DFT results

A surface Zr atom (bonded to 6 O, and to N of the adsorbate; 1.3 Å below the adsorbate-free surface's top heavy atom) beside the adsorbed product of the step O-H* + O-Zr(C5H5)(NMe2)2* → (O)2Zr(C5H5)(NMe2)* + HNMe2 (earlier: ZrCp(NMe2)3 binds at O-H and loses NMe2 as HNMe2) on hydroxylated monoclinic ZrO2(-111), with 4.5 bridging OH per nm² (coverage 0.75 per nm²) was studied in HSE06 ΔSCF on r²SCAN+rVV10 geometries (remark: its lab check passed, but had no case like this; the product may have lower forms; less sure for a transition metal in a compound), where its Zr 3d5/2 BE shift from the substrate signal equals -0.03 eV.